Computed values

Within VASP (PBEsol), 4H-SiC:Al ([Al] = 10^20.5 cm⁻³, growth temperature 2200 °C, anion share 1) is found to have a log10 of the p-type carrier density in 1/cm³ of 20.50, an EA − EV of 0.160 eV, a log₁₀(compensating charge density/cm⁻³) of 17.08 and a supersaturation (μ − μ_sat) of -0.202 eV.
WS2, doped with 10^19.6 cm⁻³ Nb, grown at 1050 °C with anion share 0.6 was studied in our DFT code (r²SCAN), where its log10 of the p-type carrier density in 1/cm³ equals 19.17, its EA − EV equals 0.110 eV and its supersaturation (μ − μ_sat) equals -0.722 eV.
Within HSE (33% exact exchange) defect energies in mass action, Na-doped CuI (10^17 cm⁻³) grown at 200 °C with an anion share of 0.77 is found to have a log10 of the p-type carrier density in 1/cm³ of 19.94, a decimal logarithm of the solubility in atoms per cubic centimetre of 12.23 and a supersaturation (μ − μ_sat) of 0.448 eV.
Within HSE (33% exact exchange) defect energies in mass action, Be-doped GaAs (10^19.3 cm⁻³) grown at 750 °C with an anion share of 0.6 is found to have a log10 of the p-type carrier density in 1/cm³ of 19.30, a log₁₀(compensating charge density/cm⁻³) of 14.97, a decimal logarithm of the solubility in atoms per cubic centimetre of 19.86 and a supersaturation (μ − μ_sat) of -0.241 eV.